Calculated properties

r²SCAN+rVV10 predicts that the short-circuited TiN(111)/wz-Al0.67Sc0.33N(0001)/TiN(111) heterostructure with each electrode terminated by its Ti plane (8 cation planes thick, ordered alloy with zigzag chains of the rarer cation, rock-salt TiN strained to fit the film, abrupt single-domain model, with Al in place of all the outermost cations at its top interface, polarized away from the top interface, at the interface that the polarization points toward) (remark: not checked against measurements; the electrode is strained by up to 5.6%) has a number of contacts per unit area between film Sc and electrode Ti atoms of 25.3 per nm², a smallest interatomic separation between film-side Sc and electrode-side Ti of 2.77 Å, an avg. contact length, film Sc to electrode Ti of 3.68 Å, a number of contacts per unit area between film Al and electrode Ti atoms of 21.7 per nm², a smallest interatomic separation between film-side Al and electrode-side Ti of 3.00 Å and an avg. contact length, film Al to electrode Ti of 3.02 Å.